When Bi1 Hg2 O6 Sb1 (space group R3̄, No. 148) is calculated with TASK, the calculated smallest direct gap is 2.760 eV.
We ran DD-r²SCANH on Se2S (space group P21) and found that its calculated smallest direct gap is 2.319 eV.
We ran mBJ on wolframite-type indium orthovanadate ((100)-plane biaxial strain: +1%) and found that its calculated smallest direct gap is 2.390 eV.
When B2 In2 N5 Sc1 (space group R3m, No. 160) is calculated with HSE06, the calculated smallest direct gap is 1.937 eV.
We ran r2SCAN on lithium hexafluorostannate (space group R3, No. 146) (with the lattice vectors of Li₂PbF₆) and found that its calculated smallest direct gap is 6.334 eV.
In experiments on unstrained TiO2 (anatase, I41/amd), the smallest direct gap is 3.5 eV. We ran r²SCAN+D3(BJ) on ramsdellite TiO2 (space group Pnma) (-1.2% uniaxial strain along [001]) and found that its calculated smallest direct gap is 3.105 eV.
When Mg2TiO4 (space group Imma) (-2.4% biaxial strain in the (010) plane) is calculated with TASK, the calculated smallest direct gap is 4.304 eV.
When LiNbO3-type zinc metagermanate (space group R3c, No. 161) (-2.4% biaxial strain in (112̄0), no Poisson relaxation) is calculated with HSE06, the calculated smallest direct gap is 4.225 eV and the median energy of the optical transitions is 12.70 eV.